Calculated properties

formula, symmetry, functional, K 3p PDOS per atom integrated over occupied states, "potassium 3p band centre (filled states only, valence band top at zero) [eV]", Ag 4d PDOS per atom integrated over occupied states, "silver 4d band centre (filled states only, valence band top at zero) [eV]", Zn 3d PDOS per atom integrated over occupied states, "zinc 3d band centre (filled states only, valence band top at zero) [eV]"
Ag1 K1 S2 Zn1, "Cmme, #67", r2SCAN+rVV10, 6.0, -14.13, 9.8, -3.90, 10, -6.64